Simulation summary

When a surface Al atom (bonded to 3 O, and to C of the adsorbate; 0.1 Å below the adsorbate-free surface's top heavy atom) beside reacted ZnEt2 (split into C2H5Zn (on O) and C2H5 (on Al)) on bare amorphous Al2O3 (coverage 0.90 per nm²) is calculated with r²SCAN on r²SCAN+rVV10 geometries (remark: one small patch, and a learned potential made the glass; other products may be lower), the Bader charge of Al (ground state) is 2.42 e and the Bader charge of Al (with the core hole, counting its charge) is 2.72 e.

We ran r2SCAN meta-GGA on the silicon–hafnium complex (Si_Al–Hf_Al) in w-AlN (charge 0) and found that its Bader charge of Al (one atom 5.2 Å from the defect's centre) is 2.40 e.